Re (P63/mmc), dissolved Au | RPBE on r2SCAN geometries (remark: the same calculation in r2SCAN missed its lab check on differences between solutes) | equilibrium vacancy-mechanism diffusion activation energy Q, measured from its lowest-energy site: 4.64 eV
bare Ag(111), ordered monolayer of the amine C18H39N (R-NH2 → RNH2*, R = octadecyl) | optB88-vdW on rev-vdW-DF2 geometries (remark: not checked against measurements; a small difference, which magnifies errors; at one density or more, not every molecule is bonded to the surface) | reaction energy ΔE_r per molecule inserted into the monolayer (from 3.97 to 4.63 molecules/nm², negative if downhill): -2.3 eV | reaction energy ΔE_r per molecule inserted into the monolayer (from 4.63 to 5.56 molecules/nm², negative if downhill): -3.2 eV
Al(iPr-amd)(C2H5)2 adsorbed on Al/Cu-terminated θ-CuAl2(101), iPr-amd: N,N'-diisopropylacetamidinate | detailed balance with unit sticking on rev-vdW-DF2 (remark: this method missed its lab check on binding energies) | lg(k_des/s⁻¹) at T = 200 °C: 9.9 | lg(k_des/s⁻¹) at T = 300 °C: 11.8 | lg(k_des/s⁻¹) at T = 400 °C: 13.0
amorphous In-Ga-Zn-O (In:Ga:Zn = 3:2:1), O atom (bonded to 3 In; 2.99 Å from the defect) at an O vacancy (charge +2; the missing O was bonded to 4 In; nearest metals In at 2.3 Å, In at 2.5 Å, In at 2.6 Å, In at 2.9 Å and In at 3.2 Å) | HSE06 on r2SCAN geometries (remark: such values missed their lab check; a learned potential made the glass; the sign means little, as η is near 1) | ¹⁷O quadrupolar coupling constant C_Q: 5.29 MHz
copper (Fm-3m), ordered Zn-for-Cu substitution (1 per 16 Cu sites), neutral Im-3m Cu15Zn cell, [110] uniaxial tensile loading, all other stresses relaxed to zero | r²SCAN | lateral strain ε_lat normal to the plane containing the load axis and [001] at 8.8% longitudinal tensile strain: 2.1 % | lateral strain ε_lat normal to the plane containing the load axis and [001] at 10% longitudinal tensile strain: 2.9 %
zircon-type hafnium silicate, Cu at an interstitial site (Cu(i)) | r2SCAN with HSE06 band edges (remark: a lower state may be missing; less sure for a partly filled d or f shell; a charge may not be stable; the carriers may be the host's own; an unsure finite-size correction; the host's gap may be too narrow) | (3+/2+) charge transition level above the VBM: 0.22 eV | (3+/2+) charge transition level below the CBM: 7.02 eV
amorphous In-Ga-Zn-O (In:Ga:Zn = 1:3:6), O atom (bonded to 1 In, 1 Ga and 1 Zn at 1.77 to 2.18 Å), pristine structure from quench run 6 | r²SCAN (remark: such values missed their lab check; a learned potential made the glass) | ¹⁷O quadrupolar coupling constant C_Q: 4.77 MHz | η (EFG): 0.84
amorphous ternary oxide containing gallium and zinc in a mole ratio of 1 to 5, Zn atom (with a share of the trapped electrons; neighbours O at 1.97, 2.00 and 2.00 Å; nearest metal Zn at 2.35 Å; 4.81 Å from the defect) at interstitial H (charge -1; as a hydroxyl; nearest metals Zn at 2.4 Å, Zn at 2.5 Å, Zn at 2.6 Å, Zn at 2.6 Å and Zn at 2.8 Å) | HSE06 on r2SCAN geometries (remark: such values missed their lab check; a learned potential made the glass; it may ionize in a larger cell; metals trap two of the electrons, and in HSE06 such forms are almost never as stable as charge +1; includes a lasting rearrangement of the glass) | ⁶⁷Zn C_Q: 6.1 MHz | η (EFG): 0.59
amorphous ternary oxide containing gallium and zinc in a mole ratio of 2 to 1, O atom (bonded to 1 Ga and 2 Zn; 2.74 Å from the defect) at an O vacancy with one H 4.1 Å away (charge -1; as H on metal; the missing O was bonded to 2 Ga and 1 Zn; the metals nearest to the vacant site are Zn at 1.3 Å, Ga at 1.4 Å, Ga at 2.5 Å, Ga at 3.3 Å and Ga at 3.7 Å) | r²SCAN (remark: such values missed their lab check; a learned potential made the glass; metals trap two of the electrons; includes a lasting rearrangement of the glass) | ¹⁷O quadrupolar coupling constant C_Q: 5.03 MHz | η (EFG): 0.31
cassiterite (tin dioxide), vacancy-Ga pair (V(O)–Ga(Sn)), charge +2, spin 1/2, about Cs symmetry, nucleus: O with 1 Ga at 2.19 Å and 2 Sn at 2.20 to 2.21 Å, with the most spin | HSE06 | isotropic hyperfine interaction with the oxygen-17 nucleus: -53.3 MHz | ¹⁷O anisotropic HFCC A_aniso (A∥ = A_iso + 2A_aniso): -132 MHz | quadrupolar coupling constant χ of oxygen-17: -13.2 MHz | quadrupole asymmetry parameter: 0.20 | site spin magnetisation (Voronoi-cell integration): 0.905 electrons | site-projected net spin of s character (PAW sphere): 0.013 electrons
amorphous In-Ga-Zn-O (In:Ga:Zn = 1:2:1), O atom (bonded to 2 In and 2 Zn; 3.32 Å from the defect) at an O vacancy (charge 0; the missing O was bonded to 1 In and 2 Ga; nearest metals Ga at 1.5 Å, Ga at 1.8 Å, In at 2.9 Å, In at 2.9 Å and Zn at 3.2 Å) | HSE06 on r2SCAN geometries (remark: such values missed their lab check; a learned potential made the glass) | ¹⁷O quadrupolar coupling constant C_Q: -2.37 MHz
decomposition of adsorbed Ru(C2H5)F4 to adsorbed RuF4 and adsorbed C2H5 on Al/Ru-terminated RuAl(110) | r2SCAN+rVV10//rev-vdW-DF2 (remark: this method puts whole depositions too far uphill; the energy of spin polarization is rev-vdW-DF2's; the slab's lower magnetic state isn't used) | reaction energy for separately adsorbed reactants and products: -0.45 eV
HCl-covered Si(111)-(2×2) adatom–rest-atom reconstruction (0.7 HCl per nm², starting from the bare surface), in-plane supercell area: 1.53 nm2 | HSE06//r2SCAN+rVV10 (remark: a rebuilt layer, which a real surface needn't reach; r2SCAN+rVV10 missed its lab check on level shifts) | vacuum-level shift ΔE_vac from the unmodified surface, with the slab-interior potential as reference: 0.09 eV
vitreous SrTiO3, reaction Sr-O + HCl → Sr-Cl + H-O of one molecule with one Sr-O bond, single typical site, bond length 2.5 Å, first shell of target Sr: 8 O, of leaving O: 1 Ti and 3 Sr, angles to the bond at O: 94°, 106°, 114° | r2SCAN+rVV10 (remark: a learned potential made the glass; the molecule falls apart with no barrier; the attacked bond doesn't fully break) | calculated HOMO–LUMO gap of the product cell at Γ: 3.45 eV
gaseous GeH2(thf), name: dihydrido(tetrahydrofuran)germanium | binary-encounter-Bethe (BEB) theory on G0W0 levels//ωB97X-D3(BJ) (remark: not checked against measurements) | E(σ_max) for electron-impact ionization: 68 eV
cubic zirconium nitride (Fm-3m), Cd diffusing by the vacancy mechanism, substituting for Zr, as a complex with a vacant Zr site | r²SCAN (remark: this method missed its lab check) | activation energy of diffusion at a fixed vacancy concentration: 3.99 eV
P replacing one Si atom near the interface of the HfO2/Si(001) stack after H addition, 8.5 Å into the silicon from its upper (001) interface with HfO2 (interface 1) | HSE06 (remark: one site in one model; a metastable level; the passivant doesn't stay bonded at the defect; this method missed its lab check) | trap energy E_T − E_V for the +2/+1 transition, referenced to the Si valence band: 0.36 eV | trap energy E_T − E_V for the +1/0 transition, referenced to the Si valence band: 0.15 eV
α-quartz SiO2(0001) after exchange of 3.5 O/nm² for Cl at a Cl:O ratio of 2:1, starting from the bare siloxane termination, reaction O(surface) + Cl2(g) → 2 Cl(surface) + 1/2 O2(g), in-plane supercell area: 1.44 nm2 | r2SCAN+rVV10 (remark: not checked against measurements; a rebuilt layer, which a real surface needn't reach) | mean reaction energy between zero coverage and this coverage: 0.09 eV
out-diffusion of fluorine at the (100) face of rhodium, fluorine at 1.7 atoms/nm², subsurface-to-surface, from the lowest-energy site 2.15–4.3 Å deep to the lowest-energy surface site | RPBE on rescaled rev-vdW-DF2 geometries (remark: not checked against measurements; the saddle leads to a state with a displaced host atom) | overall activation barrier E_a (not ZPE-corrected): 0.01 eV
pristine TiN(100), C atom (in C2H6Ga; bonded to 3 H and Ga; one of 2 alike) of the adsorbed product of the step GaMe3 → GaMe2* + Me*, adsorbed at a surface density of 0.86 × 10¹⁴ per cm² | RPBE ΔSCF on r2SCAN+rVV10 geometries (remark: its lab check passed, but had no case like this; the program warned about the relaxation's electronic state; the product may have lower forms) | BE(C 1s) relative to the Fermi edge with single-line experimental calibration: 284.06 eV
orthorhombic titanium disilicide (Fddd), free-standing (010) nanofilm (thickness 1.24 nm), a < b < c, 18 atomic layers thick, both surfaces Si-terminated and cut 0.72 Å above the next Ti layer, ordered O adlayer of 4.9 atoms/nm² on the top surface | RPBE on rescaled r2SCAN geometries (remark: not checked against measurements) | [E(slab + n O) − E(slab) − (n/2) E(O2)]/n without ZPE: -3.71 eV
the reactant complex of the gas-phase abstraction TaH3Cp2 + Cl → TaH2Cp2 + HCl, doublet | ωB97M-V//ωB97X-D3(BJ) (remark: not checked against measurements; strong spin-orbit coupling is left out) | enthalpy change from the free reactants at 298 K: -25.6 kJ/mol
rhombohedral indium gallium zinc oxide (R3m), substitutional Fe impurity at the Ga site (Fe(Ga)), 1×10²⁰ neutral defects per cm³, each with 5 unpaired electrons, host modeled as ordered | HSE06 (partly with r2SCAN force constants) + T-matrix and Boltzmann transport (remark: the same calculation in r2SCAN missed its lab check; leaves out scattering by the defect's spin or reorientation; the real, disordered material conducts heat much less well) | lattice thermal conductivity along the c axis at 300 K: 17.7 W m⁻¹ K⁻¹
Si on C's site near the interface of nitrided SiO2 on the polar faces of 4H-SiC, 0.4 Å into the 4H-SiC from interface 2, the C face, (000-1), of 4H-SiC against nitrided SiO2, at a site bonded to 1 O + 3 Si | HSE06 (remark: one site in one model; a charge may be bound only by the small cell) | net spin magnetic moment in charge state -1: 1 μB | nearest-neighbor distance of the Si atom, to O, charge state -1: 1.620 Å | partial charge of the silicon atom from intrinsic atomic orbitals, charge state -1: 0.41 e | highest Hirshfeld atomic spin density, on Si, q = -1: 0.16 μB